Compound & Symmetry & Method & Result \\
\hline
NiB12H12 & C2/c & r2SCAN+rVV10 & effective mass of electrons 6.10 m_e \\
Se2O3F2 & P-1 & r2SCAN+rVV10 & splitting of the top two valence bands 0.12 eV \\
MnSc$_2$VO$_6$ & P1 & r2SCAN+U & E(VB) − E(VB−1) in the spin channel of the valence-band maximum 0.28 eV \\
C13H7Cl3O3 & P-1 & r2SCAN+rVV10 & effective mass of holes in the [1−10] direction 4.6 m_e; hole effective mass at 26° from [110] 7.0 m_e \\
W$_2$AlB$_2$ & P4/mbm & r²SCAN & V$_{zz}$ at the W nucleus -7.44 ×10²¹ V/m²; asymmetry parameter of the electric field gradient at W 0.47; V$_{zz}$ at the Al nucleus -1.22 ×10²¹ V/m²; asymmetry parameter of the electric field gradient at Al 0.00; absolute value of eQV_zz/h at the aluminum nucleus 4.32 MHz; highest pure quadrupole resonance frequency of aluminum 1.30 MHz \\
YMn4B & P6/mmm & r²SCAN & cell volume per atom 14.6 A^3/atom \\
CaMoON$_2$ & P1 & r2SCAN shifted to the HSE06 gap & theoretical onset–gap separation (E$_{onset}$ − E$_{gap}$) 0.19 eV; threshold energy for direct absorption of 10 per micrometer 2.53 eV; direct optical absorption coefficient α at λ = 589 nm 1.2 per μm; ideal PCE at 0.5 μm absorber thickness (direct transitions only) 19.7 % \\
HfTi$_2$Ta & P4/mmm & r²SCAN & cell volume per atom 19.0 A^3/atom \\